First-principles data

Within optB86b-vdW, ZrSnS4 (P21/m, monoclinic) is found to have a computed smallest direct gap of 1.415 eV.
Within DFT-r2SCAN, YCuO3(010) (Pbcm, orthorhombic) (6.1 Å film) is found to have a computed smallest direct gap of 1.218 eV.
Within WC, the (11-20) surface of Ga5N2PAs2 (R3m) (5.5 Å film) (remark: doubtful: the cell's symmetry or starting geometry may have kept it from a lower structure) is found to have a computed smallest direct gap of 0.515 eV.
Within HISS+SOC, ZrSnO4 (I-4m2, tetragonal) is found to have a computed smallest direct gap of 6.348 eV.
Within DFT-HSE06, the (100) surface of Ag2S3 (Fdd2) (9.0 Å film) is found to have a computed smallest direct gap of 1.648 eV.
Cu2HgGeSSe3(010) (Cm, monoclinic) (8.0 Å film) was studied in DFT-HSE06, where its computed smallest direct gap equals 1.933 eV.
The (010) surface of Sc3NO3 (P21/m) (6.3 Å film) was studied in DFT-HSE06, where its computed smallest direct gap equals 3.981 eV.
CsClF(110) (I4/mmm, tetragonal) (9.0 Å film) was studied in vdW-DF2, where its computed smallest direct gap equals 3.272 eV.
Within HLE17, the (010) surface of Cd2HgO3 (Imm2) (5.4 Å film) is found to have a computed smallest direct gap of 1.196 eV.
Within HISS+SOC, the (010) surface of CaBi2O4 (Fdd2) (14.9 Å film) is found to have a computed smallest direct gap of 2.753 eV.
Within DFT-r2SCAN, Zr2TiGeO8(100) (Cmmm, orthorhombic) (9.9 Å film) is found to have a computed smallest direct gap of 1.526 eV.
A two-dimensional crystal of BiSb3S3Te3 (Pm, monoclinic) (1 layer) was studied in HISS+SOC, where its computed smallest direct gap equals 1.245 eV.
Within HISS, ordered Cd0.4Zn0.6S0.4Se0.6(100) (Imm2, orthorhombic) (6.0 Å film) is found to have a computed smallest direct gap of 2.926 eV.
Y2NiAs2(11-20) (P63/mmc, hexagonal) (4.0 Å film) was studied in DFT-HSE06, where its computed smallest direct gap equals 1.250 eV.
ordered AlAs0.6Sb0.4(010) (Cm, monoclinic) (8.3 Å film) was studied in HSEsol, where its computed smallest direct gap equals 1.788 eV.
Within HISS+SOC, SrSn2As2(11-20) (R-3m, rhombohedral) (6.3 Å film) is found to have a computed smallest direct gap of 1.339 eV.